First-principles data

DFT (r2SCAN) predicts that a random substitutional alloy of Ni3Si0.5Ga0.5 [Pm-3m] has an E_f of -0.36 eV atom⁻¹.
r²SCAN+rVV10 predicts that a random substitutional alloy of Ta0.238Nb0.762Te2 [C2/m] has an E_f of -0.52 eV atom⁻¹.
r²SCAN+rVV10 predicts that 2H-VS2 has an E_f of -1.01 eV atom⁻¹.
r²SCAN+rVV10 gives tetragonal BaSe2 [I4/mmm] an E_f of -1.56 eV atom⁻¹.